Simulation summary

- thermal atomic layer deposition of Mo on Mo(111) from MoO₂Cl₂ and Al(CH₃)₃, with MoO₂Cl₂ dosed first, doses: 10 Pa for 2 s then 100 Pa for 10 s, with 5 s purges: a mean-field microkinetic model on r2SCAN+rVV10//rev-vdW-DF2 (worse than guessing on published processes) (remark: this model missed its lab check; a real surface may go on oxidising; no growth of Mo, with solid C favoured; that may be false, as this functional puts deposition too far uphill) net growth per cycle (GPC) of Mo at 100 °C 0.00 atoms/nm², net growth per cycle (GPC) of Mo at 200 °C 0.00 atoms/nm²
- thermal ALD of MoSi2 on Si-terminated hexagonal MoSi2(10-11) from Mo(N(CH3)2)4, then SiH3N(CH3)2, doses: 10 Pa for 2 s then 100 Pa for 10 s, with 5 s purges: a mean-field microkinetic model on optB88-vdW//rev-vdW-DF2 (worse than guessing on published processes) (remark: this model missed its lab check; growth from the precursor alone may be false; the model has no sink for the precursor's carbon, so any that stays limits growth; saturation is unsure, as dense layers rebuild the surface; unlimited, CVD-like growth from an endless supply of gas, off the film's composition, with solid C favoured) net growth per cycle (GPC) of Mo at 200 °C 120 atoms/nm², net growth per cycle (GPC) of Si at 200 °C 4.6 atoms/nm²
- thermal ALD of Mo₅Si₃ on Si-terminated Mo₅Si₃(110) using MoCl₅ and then SiH₃CH₃, doses: 10 Pa for 2 s then 100 Pa for 10 s, with 5 s purges: a mean-field microkinetic model on optB88-vdW//rev-vdW-DF2 (worse than guessing on published processes) (remark: this model missed its lab check; some by-products' volatility is assumed; saturation is unsure, as dense layers rebuild the surface; no growth of Mo5Si3, with solid C favoured; that may be false, as this functional puts deposition too far uphill) net growth per cycle (GPC) of Mo at 400 °C 0.00 atoms/nm², net growth per cycle (GPC) of Si at 400 °C 0.00 atoms/nm²